Formula & Space group & System & Theory & Result \\
\hline
Mo & Im-3m & randomly placed interstitial C atoms, 12.0 per 100 lattice sites & PBEsol & typical C–C nearest-neighbor distance 3.49 Å; typical shortest C–Mo distance for each C atom 1.99 Å; typical Mo–Mo nearest-neighbor distance 2.61 Å \\
TiSi$_2$ & Fddd, no. 70 & C randomly substituted for Si, 4% of Si sites, equivalent to 2.9 per 100 total lattice sites & PBEsol & typical C–C nearest-neighbor distance 4.68 Å; typical shortest C–Ti distance for each C atom 2.29 Å; typical shortest C–Si distance for each C atom 2.09 Å; typical Ti–Ti nearest-neighbor distance 3.13 Å; typical shortest Ti–Si distance for each Ti atom 2.52 Å; typical Si–Si nearest-neighbor distance 2.50 Å \\